DFT results

Task: estimate the r2SCAN+rVV10 result for the neutral Zn vacancy in ZnH(OH) in P2_1, monoclinic (Zn-rich growth conditions).
Answer: E_f 1.05 eV